Calculations on CaZrN2 (R-3m, No. 166) (-0.5% (0001) biaxial strain) with PET-OMat-S (machine-learned potential) yield an energy relative to the unstrained cell of 0.849 meV/atom and a mean in-plane stress, positive in tension of -2.042 GPa.
Calculations on 2H-CrS2 (+3.6% [11-20]/[0001] shear strain) with r²SCAN+D3(BJ) yield an energy relative to the unstrained cell of 0.520 meV/atom and a shear stress of 0.262 GPa.
Calculations on stannite Cu2HgSiTe4 (I-42m, No. 121) (uniaxial strain ε = +1.6% along [100]) with PET-OMat-S (machine-learned potential) yield an energy relative to the unstrained cell of 0.823 meV/atom and a uniaxial stress, positive in tension of 0.567 GPa.
Calculations on ordered ZnGe0.5Si0.5N2 (I-4, No. 82) (-2% (001) biaxial strain) with PET-MAD-S 1.6 (machine-learned potential) yield an energy relative to the unstrained cell of 7.227 meV/atom and a mean in-plane stress, positive in tension of -5.517 GPa.